First-principles data

compound & space group & case & functional & remark & result & experiment \\
\hline
CuGaTe2 & R3m & (0001) surface, ending in Cu over Te & r2SCAN+rVV10 & - & work function 3.97 eV & - \\
SrAu2Al3 & C2/m & (001) surface, ending in half a plane of Sr over Au & r2SCAN & - & work function 3.15 eV & - \\
A15 Zr3Au(110) surface & - & terminated by Zr over Zr and Zr and, on the other side, terminated by Au over Zr & r2SCAN & - & γ_avg 1.98 J m⁻²; mean direction-averaged surface stress (tensile positive) 1.5 N/m & - \\
wurtzite AlN & P63mc & O on N's site next to a vacancy of Al & HSE06 & another spin is within 0.1 eV & net magnetic moment of the defect with charge +1 1 μ_B; net magnetic moment of the defect with charge 0 2 μ_B & - \\
orthorhombic Bi2O2S & #58 & v_S⁰, in the sulfur-rich limit & r2SCAN & - & defect formation enthalpy ΔH_f 2.09 eV & - \\
L21 Ni2NbSn(100) surface & - & terminated by NbSn over 2 Ni and, on the other side, terminated by 2 Ni over NbSn & r2SCAN & - & γ_avg 1.99 J m⁻²; mean direction-averaged surface stress (tensile positive) 2.1 N/m & - \\
orthorhombic MgSnAsP & #24 & Al_Mg & r2SCAN+rVV10 with HSE06 band edges & - & donor level (+1/0) above E_v 1.70 eV; donor ionization energy (+1/0) 0.02 eV & - \\
body-centered cubic Rb(100) surface & - & terminated by Rb over Rb & r2SCAN & - & work function 2.03 eV & Rb (bcc, Im-3m): work function 2.16 eV (polycrystal, photoelectric) \\
Mn3Ni2RhP3 & Amm2 & (131) surface, ending in NiP over Mn & r2SCAN & - & work function 4.63 eV & - \\
alpha-Al2O3 & #167 & Mn_Al & r2SCAN with HSE06 band edges & further charges may be stable & donor level (+1/0) above E_v 3.30 eV; donor ionization energy (+1/0) 4.80 eV; acceptor ionization energy (0/-1) 4.26 eV; acceptor level (0/-1) below E_c 3.83 eV & - \\
tetragonal BaMo4O8(PO4)2 & #121 & v_O, Wyckoff 8i, at 0.13 0.13 0.59 in direct coordinates & r2SCAN with HSE06 band edges & - & luminescence band width at room temperature for capture of an electron by the defect with charge +1 0.64 eV & - \\
orthorhombic SrGe2B2O8(100) surface & #62 & terminated by O (out of 3 O) over 2 B, 2 O (out of 3 O) and 2 O & r2SCAN & - & shift of the outer O atoms toward the vacuum, relative to the slab midplane -0.24 Å & - \\
cubic Y2O3 & - & nearest-neighbor Si_Y–v_Y pair & HSE06 & the host may rearrange around Si_Y–v_Y(-4); Si_Y–v_Y(-4) may not be converged; some electrons of Si_Y(-2) may be the host's own & E_b (Fermi energy at the conduction band edge, positive = bound) -0.05 eV & - \\
Ge & - & nearest-neighbor S_Ge–S_Ge pair & r2SCAN & - & E_b (S_Ge⁺¹ + S_Ge⁺¹ ⇌ (S_Ge–S_Ge)⁺², positive = bound) 1.88 eV & - \\
CuAu-ordered In0.5Al0.5As & #115 & Mg_Al, in the growth regime where the defect forms most readily & r2SCAN+rVV10 with HSE06 band edges & - & ΔE_f(q = 0) with the Fermi energy at the VBM 0.95 eV; ΔE_f(q = -1) with the Fermi energy at the VBM 0.99 eV & - \\
B27 YCu(001) surface & - & terminated by YCu over YCu & r2SCAN & - & work function 3.15 eV & - \\
Ca3AlN3 & P21/c & N vacancy, site 4e at 0.34 0.07 0.68 & r2SCAN with HSE06 band edges & - & unpaired-spin count for q = +3 0.00; unpaired-spin count for q = +2 1; unpaired-spin count for q = +1 0.00; unpaired-spin count for q = 0 1; unpaired-spin count for q = -1 2 & - \\
orthorhombic BaSrZnAs2(100) surface & #36 & terminated by BaSrZnAs2 over BaSrZnAs2, from the bulk band edges & HSE06 & - & IP 3.70 eV & - \\
orthorhombic ScPtZn(010) surface & #63 & terminated by a half-occupied layer of Zn over Pt & r2SCAN & - & work function 4.16 eV & - \\
monoclinic InGaZnO4 & #10 & nearest-neighbor F_O–Sn_In pair, long-range-ordered alloy & r2SCAN & at or just beyond a band edge in HSE06 & transition level (+2/0) above E_v 2.23 eV & - \\
rhombohedral Ba2NdSbO6 & #148 & v_O, in the growth regime where the defect forms most readily & r2SCAN with HSE06 band edges & further charges may be stable & ΔE_f(q = +2) with the Fermi energy at the VBM -4.17 eV; ΔE_f(q = +1) with the Fermi energy at the VBM -1.27 eV; ΔE_f(q = 0) with the Fermi energy at the VBM 1.58 eV & - \\
orthorhombic PdSe2 & - & isolated Al solute atom & r2SCAN+rVV10 & it replaces Pd & solution energy at the solubility limit 1.52 eV; volume change ΔV 0.9 Å³ per solute atom & - \\
CdAsP & I212121 & Ge on P's site, in the growth that favours it most & r2SCAN with HSE06 band edges & - & formation energy for E_F in the middle of the band gap 1.04 eV & - \\
YFe0.25Ti0.75O3 & #62 & disordered solid solution & r2SCAN+U & - & ΔH_f -3.45 eV/atom & - \\
orthorhombic AgIn2SbTe2 & #36 & v_Ag, in the growth regime where the defect forms most readily & r2SCAN+rVV10 with HSE06 band edges & - & ΔE_f(q = +1) with the Fermi energy at the VBM 0.74 eV; ΔE_f(q = 0) with the Fermi energy at the VBM 0.48 eV; ΔE_f(q = -1) with the Fermi energy at the VBM 0.54 eV & - \\
tetragonal Ti2V2Ru(103) surface & #139 & terminated by V over Ti & r2SCAN & - & specific surface energy 2.51 J m⁻² & - \\
Ag2.25Cu0.75AsS4 & #31 & disordered solid solution & r2SCAN & - & ΔH_f -0.17 eV/atom & - \\
Cd3ZnTe4 & P-43m & Te on Zn's site & r2SCAN+rVV10 with HSE06 band edges & - & double donor level (+2/+1) above E_v 0.15 eV; double donor level (+2/+1) below E_c 1.56 eV; donor level (+1/0) above E_v 0.43 eV; donor ionization energy (+1/0) 1.28 eV; acceptor ionization energy (0/-1) 1.29 eV; acceptor level (0/-1) below E_c 0.42 eV & - \\
SrMg(SO4)2 & R-3 & neutral O vacancy, site 6c at 0 0 0.32, O-rich & r2SCAN & - & E_f (unrelaxed) 3.61 eV; change in total magnetization 0.0 μ_B & - \\
cubic Co2FeAl & #225 & isolated Mo solute atom & r2SCAN & it replaces Fe; with a chemical potential of -0.5 eV for the replaced atom & solution energy relative to the elemental solute 0.37 eV & - \\
monoclinic RbBSe3 & #14 & N_Se, 4e site at (0.04, 0.69, 0.86), most favorable growth conditions for the defect & r2SCAN+rVV10 with HSE06 band edges & - & formation energy for E_F in the middle of the band gap 2.63 eV & - \\
orthorhombic ZnSb(100) surface & - & terminated by Sb over Zn, from the bulk band edges & HSE06 & - & IP 4.74 eV & - \\